Computed values

Within LDA, a Cd-on-In substitution (site 1 of 2) in InGaN2 (No. 9) (1/12 substitution) (remark: doubtful) is found to have a M_tot per cell of 0.446 Bohr magnetons and a maximum local spin moment of 0.104 Bohr magnetons.